Relaxed structures from a DFT study of CH4 adsorbed on bare InAs(110)

They can include metastable forms and reference structures, such as a clean host or a free molecule. Learned potentials proposed many of the starting structures, and made any amorphous part.

A slab (As30CH4In30), relaxed in r2SCAN+rVV10 with the first 24 atoms held:
65
Lattice="12.9027 0 0 0 12.1648 0 0 0 26" pbc="T T F"
As 2.15 1.718 5.001
As 6.451 1.719 5
As 10.752 1.718 5.001
As 2.151 7.801 5
As 6.451 7.801 5
As 10.752 7.801 5
In 0 0.429 5.724
In 4.301 0.43 5.723
In 8.601 0.43 5.723
In 0 6.512 5.723
In 4.301 6.512 5.723
In 8.602 6.512 5.723
In 2.15 3.001 7.326
In 6.451 3 7.326
In 10.753 3.001 7.326
In 2.151 9.083 7.326
In 6.451 9.083 7.326
In 10.752 9.083 7.326
As 0 4.536 7.421
As 4.301 4.535 7.42
As 8.602 4.535 7.42
As 0 10.617 7.421
As 4.301 10.618 7.421
As 8.602 10.618 7.421
As 2.151 1.545 9.561
As 6.452 1.547 9.562
As 10.753 1.548 9.562
In -0.001 6.083 9.562
In 4.301 6.081 9.562
In 8.602 6.08 9.563
As 2.15 7.633 9.563
As 6.452 7.632 9.564
As 10.751 7.633 9.564
In 0 12.16 9.565
In 4.303 12.161 9.565
In 8.603 12.162 9.564
As 0 4.532 11.699
As 4.3 4.534 11.701
As 8.601 4.532 11.704
As 0 10.617 11.71
As 4.303 10.618 11.711
As 8.603 10.622 11.707
In 2.15 3.001 11.792
In 6.449 3 11.798
In 10.752 3.001 11.796
In 2.152 9.086 11.798
In 6.455 9.085 11.8
In 10.751 9.086 11.801
In 4.298 0.438 13.4
In 8.603 0.419 13.424
In 12.901 0.434 13.402
In 0.01 6.507 13.393
In 4.301 6.509 13.396
In 8.604 6.51 13.397
As 2.148 1.725 14.122
As 6.45 1.722 14.122
As 10.754 1.726 14.121
As 2.154 7.8 14.123
As 6.452 7.795 14.123
As 10.761 7.787 14.119
H 9.179 10.321 15.175
H 7.529 10.795 15.685
C 8.567 10.691 16
H 8.951 11.644 16.365
H 8.616 9.956 16.803

A slab (As30CH4In30), relaxed in r2SCAN+rVV10 with the first 24 atoms held:
65
Lattice="12.9027 0 0 0 12.1648 0 0 0 26" pbc="T T F"
As 2.15 1.718 5.001
As 6.451 1.719 5
As 10.752 1.718 5.001
As 2.151 7.801 5
As 6.451 7.801 5
As 10.752 7.801 5
In 0 0.429 5.724
In 4.301 0.43 5.723
In 8.601 0.43 5.723
In 0 6.512 5.723
In 4.301 6.512 5.723
In 8.602 6.512 5.723
In 2.15 3.001 7.326
In 6.451 3 7.326
In 10.753 3.001 7.326
In 2.151 9.083 7.326
In 6.451 9.083 7.326
In 10.752 9.083 7.326
As 0 4.536 7.421
As 4.301 4.535 7.42
As 8.602 4.535 7.42
As 0 10.617 7.421
As 4.301 10.618 7.421
As 8.602 10.618 7.421
As 2.152 1.549 9.563
As 6.453 1.546 9.562
As 10.754 1.548 9.562
In 0 6.08 9.564
In 4.301 6.081 9.561
In 8.602 6.082 9.562
As 2.151 7.631 9.563
As 6.452 7.632 9.562
As 10.753 7.632 9.564
In 0.002 12.162 9.563
In 4.301 12.161 9.565
In 8.605 12.161 9.565
As 0.001 4.534 11.706
As 4.303 4.532 11.7
As 8.603 4.537 11.703
As 0.004 10.622 11.705
As 4.302 10.618 11.71
As 8.605 10.618 11.71
In 2.152 3 11.8
In 6.454 3.003 11.794
In 10.752 3.002 11.797
In 2.151 9.085 11.798
In 6.454 9.086 11.797
In 10.759 9.088 11.8
In 0 0.418 13.425
In 4.301 0.434 13.402
In 8.602 0.436 13.401
In 0.003 6.512 13.399
In 4.312 6.508 13.393
In 8.607 6.513 13.398
As 2.152 1.722 14.124
As 6.451 1.724 14.122
As 10.751 1.725 14.12
As 2.161 7.79 14.12
As 6.457 7.802 14.123
As 10.756 7.801 14.125
H 0.481 10.286 15.175
H 11.856 11.002 15.78
C 12.873 10.708 16.043
H 0.524 11.563 16.429
H 12.824 9.933 16.806

A slab (As30CH4In30), relaxed in r2SCAN+rVV10 with the first 24 atoms held:
65
Lattice="12.9027 0 0 0 12.1648 0 0 0 26" pbc="T T F"
As 2.15 1.718 5.001
As 6.451 1.719 5
As 10.752 1.718 5.001
As 2.151 7.801 5
As 6.451 7.801 5
As 10.752 7.801 5
In 0 0.429 5.724
In 4.301 0.43 5.723
In 8.601 0.43 5.723
In 0 6.512 5.723
In 4.301 6.512 5.723
In 8.602 6.512 5.723
In 2.15 3.001 7.326
In 6.451 3 7.326
In 10.753 3.001 7.326
In 2.151 9.083 7.326
In 6.451 9.083 7.326
In 10.752 9.083 7.326
As 0 4.536 7.421
As 4.301 4.535 7.42
As 8.602 4.535 7.42
As 0 10.617 7.421
As 4.301 10.618 7.421
As 8.602 10.618 7.421
As 2.15 1.548 9.562
As 6.45 1.548 9.562
As 10.752 1.545 9.561
In -0.001 6.082 9.562
In 4.301 6.079 9.563
In 8.602 6.082 9.561
As 2.151 7.632 9.563
As 6.451 7.632 9.563
As 10.752 7.633 9.562
In 0.001 12.161 9.565
In 4.3 12.16 9.565
In 8.6 12.161 9.565
As 4.3 4.533 11.705
As 8.602 4.533 11.7
As 12.901 4.533 11.7
As 0 10.618 11.71
As 4.3 10.621 11.709
As 8.599 10.618 11.711
In 2.148 3 11.799
In 6.452 3.001 11.798
In 10.751 3.001 11.792
In 2.152 9.085 11.799
In 6.447 9.085 11.8
In 10.751 9.086 11.798
In -0.001 0.435 13.402
In 4.3 0.418 13.427
In 8.6 0.436 13.402
In 4.299 6.511 13.399
In 8.604 6.509 13.394
In 12.895 6.508 13.394
As 2.148 1.724 14.122
As 6.452 1.725 14.122
As 10.751 1.724 14.121
As 2.144 7.791 14.121
As 6.453 7.792 14.122
As 10.75 7.8 14.123
H 3.467 10.503 15.389
H 5.252 10.619 15.472
C 4.32 10.74 16.026
H 4.237 11.755 16.416
H 4.326 10.036 16.857

A slab (As30CH4In30), relaxed in r2SCAN+rVV10 with the first 24 atoms held:
65
Lattice="12.9027 0 0 0 12.1648 0 0 0 26" pbc="T T F"
As 2.15 1.718 5.001
As 6.451 1.719 5
As 10.752 1.718 5.001
As 2.151 7.801 5
As 6.451 7.801 5
As 10.752 7.801 5
In 0 0.429 5.724
In 4.301 0.43 5.723
In 8.601 0.43 5.723
In 0 6.512 5.723
In 4.301 6.512 5.723
In 8.602 6.512 5.723
In 2.15 3.001 7.326
In 6.451 3 7.326
In 10.753 3.001 7.326
In 2.151 9.083 7.326
In 6.451 9.083 7.326
In 10.752 9.083 7.326
As 0 4.536 7.421
As 4.301 4.535 7.42
As 8.602 4.535 7.42
As 0 10.617 7.421
As 4.301 10.618 7.421
As 8.602 10.618 7.421
As 2.151 1.548 9.563
As 6.452 1.547 9.562
As 10.753 1.545 9.561
In 0.001 6.082 9.562
In 4.302 6.079 9.563
In 8.604 6.082 9.561
As 2.152 7.632 9.563
As 6.452 7.632 9.564
As 10.754 7.633 9.562
In 0.002 12.161 9.565
In 4.301 12.161 9.565
In 8.601 12.161 9.565
As 0.002 4.532 11.701
As 4.303 4.533 11.705
As 8.605 4.534 11.699
As 0.003 10.618 11.71
As 4.303 10.621 11.708
As 8.602 10.618 11.711
In 2.152 2.999 11.8
In 6.455 3.002 11.796
In 10.755 3.001 11.793
In 2.155 9.085 11.799
In 6.45 9.085 11.8
In 10.753 9.086 11.798
In 0.004 0.434 13.403
In 4.306 0.418 13.427
In 8.605 0.437 13.401
In 4.303 6.51 13.399
In 8.606 6.509 13.394
In 12.898 6.509 13.394
As 2.153 1.722 14.124
As 6.457 1.727 14.12
As 10.756 1.723 14.122
As 2.147 7.791 14.121
As 6.456 7.793 14.123
As 10.753 7.8 14.123
H 3.645 10.393 15.321
H 5.389 10.733 15.536
C 4.413 10.728 16.02
H 4.173 11.719 16.406
H 4.445 10.02 16.847
